Computed values

A surface Hf atom (bonded to 3 O and 3 F, and to N of the adsorbate; 2.7 Å below the adsorbate-free surface's top heavy atom) beside intact adsorbed HNMe2 on a-HfO2 with F coverage of 6.7 nm⁻² (surface coverage 0.84 nm⁻²) was studied in HSE06 ΔSCF on r2SCAN+rVV10 geometries (remark: its lab check passed, but had no case like this; one small patch, and a learned potential made the glass; the surface is metastable, as it has a lower form; a bond of the surface opens; less sure for a transition metal in a compound), where its core-level Hf 4f7/2 binding-energy shift (relative to the substrate's own line) equals 0.59 eV.